## Ga3In2N4Sb (Imm2)
HSE06 results
density of states within about 0.2 eV of the Fermi level: 0.086 states/eV per atom

## ScNbCo4 (F-43m)
WC results
density of states within about 0.2 eV of the Fermi level: 1.298 states/eV per atom

## ZrRh2Au (P4/mmm), same cell size and shape as ZrRh2Cu
HSE12s results
density of states within about 0.2 eV of the Fermi level: 0.625 states/eV per atom
mean Fermi velocity: 4.159 10⁵ m/s

## AgF2 (P21/c), +1% biaxial strain in the (001) plane, other dimensions held
TASK results
density of states within about 0.2 eV of the Fermi level: 0.403 states/eV per atom

## LaPdGeC (P4/nmm)
rev-vdW-DF2 results
density of states within about 0.2 eV of the Fermi level: 0.407 states/eV per atom

## Ca4Au (Pm-3m), on the lattice of Ca4Ni
PBEsol results
density of states within about 0.2 eV of the Fermi level: 0.981 states/eV per atom
Drude plasma energy (mean over directions): 3.102 eV
resistivity times mean free path, ρλ (mean over directions): 26.28 10⁻¹⁶ Ω m²

## ZrTi3Si4 (Cm), +2% uniaxial strain along [100]
WC results
density of states within about 0.2 eV of the Fermi level: 0.377 states/eV per atom
energy relative to the unstrained cell: 3.023 meV/atom
uniaxial stress, positive in tension: 3.132 GPa

## SnPb2CGe2 (I-4m2), +5.4% shear strain between [001] and [110]
PBEsol+D3(BJ) results
density of states within about 0.2 eV of the Fermi level: 0.279 states/eV per atom

## Zn2PS4 (I-42m)
PBEsol results
density of states within about 0.2 eV of the Fermi level: 0.428 states/eV per atom

## CaPt3Cu2 (P6/mmm)
PBEsol results
remark: doubtful
density of states within about 0.2 eV of the Fermi level: 0.566 states/eV per atom

## CdCu2Zn4 (I4/mmm)
HSE06 results
remark: doubtful: the k-mesh, or the interpolation on it, may be too coarse
density of states within about 0.2 eV of the Fermi level: 0.223 states/eV per atom

## inverse Heusler Fe2CoSi
LDA results
density of states within about 0.2 eV of the Fermi level: 0.602 states/eV per atom
mean Fermi velocity: 3.055 10⁵ m/s
spin polarisation near the Fermi level: 3.21 %
largest spin moment on one atom: 2.450 μB